At the r2SCAN meta-GGA level, Nb₄Co₅Bi₅ (I4̄) shows a Nb 4d orbital occupancy per atom of 4.3, a mean energy of the filled niobium 4d states measured from the valence band edge of -2.10 eV, a Co 3d orbital occupancy per atom of 8.0, a mean energy of the filled cobalt 3d states measured from the valence band edge of -1.43 eV, a Bi 6s orbital occupancy per atom of 1.6 and a mean energy of the filled bismuth 6s states measured from the valence band edge of -11.30 eV.